DFT results

[DFT-r2SCAN] La7 O48 Sb8 Ti8 Y1 (P312, No. 149), (0001)-oriented surface: surface energy γ = 1.42 J/m2
[r2SCANh] Al2GeS (I-42d): E_f = -0.52 eV per atom
[r2SCAN+rVV10] w-indium nitride, spin-paired calculation: E_f = -0.15 eV per atom [measured: InN (P63mc): formation enthalpy = -4.8 kcal/mol (298 K)]
[r2SCAN with the RPA's correction] Hf3 O8 Sn1 (P2, No. 3), neutral O-site vacancy (V_O): formation energy of a neutral O vacancy including the random phase approximation correction = 5.04 eV
[DFT-r2SCAN] chromium(II) orthosilicate (Fddd, No. 70), neutral O-site vacancy (V_O), at the O-rich extreme: formation energy = 5.64 eV
[DFT-r2SCAN] hafnium(IV) nitride (Pnma, No. 62): net spin moment = 0.00 μB/atom
[r2SCAN+rVV10] In1 S4 Sb1 (I-4, No. 82): compression modulus = 19 GPa
[DFT-r2SCAN] Y5Sb3 (P63/mcm), (10-10) surface: work function Φ = 3.80 eV
[DFT-r2SCAN] Bi1 Sc6 Se3 (P2_1/m, No. 11), neutral Se-site vacancy (V_Se), at the Se-rich extreme: formation energy = 3.69 eV
[DFT-r2SCAN] perovskite thulium nickelate (Pnma, No. 62): rigidity modulus = 94 GPa, modulus of elasticity in tension = 246 GPa
[DFT-r2SCAN] copper zinc silicon sulfide (Pmn2_1, No. 31), neutral Cu-site vacancy (V_Cu): M_tot(with vacancy) − M_tot(pristine) = 0.00 μB
[DFT-r2SCAN] Ga1 Ni1 Ta4 (P4/mcc, No. 124): net spin moment = 0.00 μB/atom
[DFT-r2SCAN] Ti4NbSiSb2 (I4/mcm): compression modulus = 139 GPa
[the study of a defect (r2SCAN, against HSE06's band edges)] forsterite (magnesium orthosilicate), O-site vacancy (V_O): mid-gap defect formation enthalpy ΔHf(V_O) under extreme oxygen-poor growth conditions = 1.60 eV
[rev-vdW-DF2] chalcopyrite BeSiAs2: V/N = 19.1 Å³/atom
[DFT-HSE06] calcium metatantalate (Pmma, No. 51): calculated band gap Eg = 4.30 eV [measured: CaTa2O6 (phase not stated): band gap = 4.0 eV]
[DFT-r2SCAN] Ni2HfSi (Pnma): V/N = 13.3 Å³/atom
[DFT-r2SCAN] Cu2 Ga3 Ho3 (Cmcm, No. 63) (remark: 4f moments left out): net spin moment = 0.00 μB/atom
[r2SCAN+rVV10] Au1 Ga3 Sc4 (P4/mmm, No. 123), (111)-oriented surface: work function Φ = 3.89 eV
[the study of a defect (r2SCAN, against HSE06's band edges, with one trapped carrier's self-interaction removed)] ordered In0.5Ga1.5O3 (P-1, No. 2), Sc incorporated on the Ga sublattice (Sc_Ga): defect formation energy at mid-gap under the most favorable growth conditions = 0.11 eV
[DD-RSH-CAM with spin-orbit coupling] ordered Sc0.25In0.75N (Cm, No. 8): calculated band gap Eg = 1.80 eV
[DFT-r2SCAN] C15 F1 Hf12 Mo4 (R3m, No. 160), spin-paired calculation: E_f = -0.90 eV per atom
[DFT-r2SCAN] Cs8Hg7RuH8F48 (P1), (11-1) surface (remark: perhaps lowered by a distortion): surface energy γ = 0.17 J/m2
[DFT-HSE06] Pb15 Te16 Zn1 (Im-3m, No. 229): net spin moment = 0.00 μB/atom